Formula & Symmetry & Case & Theory & Result \\
\hline
monoclinic Pt$_5$Ni$_3$Ge$_2$Si$_6$ & Pm & +1.2% axial strain in the [100] direction & PET-OMat-S (machine-learned potential) & energy relative to the unstrained structure 0.651 meV atom⁻¹; σ (uniaxial, tension positive) 1.180 GPa \\
Sn3SiC4 & P-43m & -0.75% biaxial strain in the (001) plane & PET-OMAD-S (machine-learned potential) & energy relative to the unstrained structure 1.156 meV atom⁻¹; direction-averaged in-plane stress σ$_{ip}$ (positive for tension) -1.778 GPa \\
trigonal Cu$_4$In$_3$GaO$_8$ & P$\bar{3}$m1 & +1.5% biaxial strain parallel to (0001) & MACE-MPA-0 (machine-learned potential) & energy relative to the unstrained structure 3.352 meV atom⁻¹; direction-averaged in-plane stress σ$_{ip}$ (positive for tension) 2.535 GPa \\
monoclinic GeSi$_2$N$_4$ & Cc & +1% axial strain in the [010] direction & GFN1-xTB (tight binding) & energy relative to the unstrained structure 0.791 meV atom⁻¹; σ (uniaxial, tension positive) 2.341 GPa \\